First-principles data

According to r2SCAN+rVV10 with HSE06 band edges, ErMg(100) on a Sb2S3(100) substrate (remark: this method failed a lab check: a barrier's change between two metals on one substrate; 4f levels left out) has an electron barrier height of 1.14 eV and a hole barrier height of 0.64 eV.

At the r2SCAN+rVV10 with HSE06 band edges level, the ZnIn2Te4(100)/AlSb(100) interface shows a valence band offset of ZnIn2Te4 with respect to AlSb of -0.04 eV and a conduction band offset of ZnIn2Te4 with respect to AlSb of -0.15 eV.